Calculated properties

When HCOOH* → COOH* + H* on Ru(0001) at a DMBD precoverage of 1.3 nm⁻² (1.59 nm² cell, dmbd: 2,3-dimethylbutadiene) is calculated with optB88-vdW//rev-vdW-DF2 (remark: the same calculation in rev-vdW-DF2 missed its lab check on clean surfaces' barriers; any barrier to entering the layer is left out), the TS energy vs. gas-phase reactant is -0.49 eV.
We ran optB88-vdW//rev-vdW-DF2 on the reaction (CH3)3CNH2* → CH3C(CH2)(CH3)NH2* + H* on Mo(110) precovered with 1.8 CH2CHCHCH2 per nm² (1.12 nm² cell) (remark: the same calculation in rev-vdW-DF2 missed its lab check on clean surfaces' barriers; the layer has a lower arrangement that the search missed; any barrier to entering the layer is left out) and found that its TS energy vs. gas-phase reactant is -0.54 eV.
When the reaction Ir(MeCp)(chd)* → Ir(cyclo[CH2CHCHCHCHCH])(MeCp)* + H* on Ir(211) precovered with 5.5 H per nm² (1.82 nm² cell, chd: 1,3-cyclohexadiene) is calculated with RPBE//rev-vdW-DF2, the TS energy vs. gas-phase reactant is 0.20 eV.
We ran optB88-vdW//rev-vdW-DF2 on the reaction HCOOH* → HCOO* + H* on Rh(111) precovered with 1.9 (EtCp) per nm² (1.57 nm² cell) (remark: the same calculation in rev-vdW-DF2 missed its lab check on clean surfaces' barriers; any barrier to entering the layer is left out) and found that its TS energy vs. gas-phase reactant is -0.57 eV.
We ran rev-vdW-DF2 on the reaction Cu(P(CH3)3)(Cp)* → Cu(cyclo[CCHCHCHCH])(P(CH3)3)* + H* on Al-terminated θ-CuAl2(001) precovered with 3.3 (Cp) per nm² (1.83 nm² cell) (remark: this method missed its lab check on clean surfaces' barriers; the surface itself rearranges; the layer rearranges into a higher form than its reference, and a lower one may exist; the search may have missed a lower arrangement of the layer; any barrier to entering the layer is left out) and found that its TS energy vs. gas-phase reactant is 0.28 eV.
We ran optB88-vdW//rev-vdW-DF2 on RuF5* → RuF4* + F* on CsCl-type RuSi(110), Ru/Si termination, 3.1 N(CH3)2 per nm² precoverage (0.97 nm² cell) (remark: the same calculation in rev-vdW-DF2 missed its lab check on clean surfaces' barriers; the saddle has no imaginary mode on a rigid slab) and found that its TS energy vs. gas-phase reactant is -4.55 eV.
When the reaction AlH(CH3)2* → Al(CH3)2* + H* on Al-terminated Al3Ti(110) precovered with 6.4 I per nm² (1.4 nm² cell) is calculated with r2SCAN+rVV10//rev-vdW-DF2 (remark: the same calculation in rev-vdW-DF2 missed its lab check on clean surfaces' barriers; the layer has a lower arrangement that the search missed; the barrier may be far too high, as the path may not begin at the reactant's lowest pose; counts from the reactant's rearranged layer; the top may be too high, as its layer is in a higher form than the reactant's; any barrier to entering the layer is left out), the TS energy vs. gas-phase reactant is -0.83 eV.
We ran r2SCAN+rVV10//rev-vdW-DF2 on the splitting of Al(CH3)2Cl* into Al(CH3)Cl* and CH3* on the aluminum-terminated (110) face of Al3Ta already carrying 7.2 adsorbed bromine atoms per square nanometer (1.4 nm² cell) (remark: the same calculation in rev-vdW-DF2 missed its lab check on clean surfaces' barriers; the barrier may be far too high, as the path may not begin at the reactant's lowest pose; the surface itself rearranges; counts from the reactant's rearranged layer; the top may be too high, as its layer is in a higher form than the reactant's; may include a further rebuilding of the surface) and found that its TS energy vs. gas-phase reactant is 0.71 eV.